DFT results

HSE06-D3//r2SCAN+rVV10 gives GaEt3 adsorbed on Ge(100)-(2×1), with one Cl on each dimer atom (coverage 0.78 per nm², reacted: split into GaC4H10Cl (with Cl from the surface, on Cl) and C2H5 (on Ge), 1 Ga-C bond opened) (remark: not checked against measurements; other products may be lower) a reactive adsorption energy from the gas (negative if exothermic) of -1.76 eV.

ωB97M-V//r2SCAN+rVV10 gives BCl3 adsorbed on GaN(10-10), with one F on each top Ga and one H on each top N (coverage 1.01 per nm², reacted: split into BFCl2 (with F from the surface, unbound) and Cl (on Ga), 1 B-Cl bond opened) (remark: not checked against measurements; other products may be lower) a reactive adsorption energy from the gas (negative if exothermic) of -1.53 eV.

RPBE-D3//r2SCAN+rVV10 predicts that HBr on OCH3-functionalized α-cristobalite SiO2(101) (4.9 OCH3 per nm²) (coverage 0.61 per nm², reacted: split into CH3Br (with CH3 from the surface, unbound) and H (on O), 1 Br-H bond opened) (remark: not checked against measurements; other products may be lower) has a reactive adsorption energy from the gas (negative if exothermic) of -0.80 eV.

RPBE-D3//r2SCAN+rVV10 predicts that trisilylamine adsorbed on fluorinated rutile SnO2(110), with 4.7 terminal F and 4.7 bridging F per nm² (coverage 0.78 per nm², reacted: 1 of its Si on 2 F, rearranged, and in the adsorbate 1 Si-H bond opened and 1 N-H bond formed) (remark: not checked against measurements; electrons probably enter the slab's conduction band, so it's sensitive to the cell and method; depends on the slab's thickness; other products may be lower) has a reactive adsorption energy from the gas (negative if exothermic) of -2.57 eV.

rev-vdW-DF2//r2SCAN+rVV10 predicts that SiMe4 adsorbed on hydroxylated bixbyite In2O3(111), with 3.4 bridging OH per nm² (coverage 0.56 per nm², reacted: split into SiC3H9 (on O) and CH3O (with O from the surface, unbound), 1 Si-C bond opened) (remark: not checked against measurements; electrons probably enter the slab's conduction band, so it's sensitive to the cell and method; other products may be lower) has a reactive adsorption energy from the gas (negative if exothermic) of -0.65 eV.

ωB97M-V//r2SCAN+rVV10 gives SiMe3Cl adsorbed on bare amorphous HfO2 (coverage 0.84 per nm², reacted: split into SiC3H9 (on O) and Cl (on Hf), 1 Si-Cl bond opened) (remark: not checked against measurements; one small patch, and a learned potential made the glass; other products may be lower) a reactive adsorption energy from the gas (negative if exothermic) of -3.16 eV.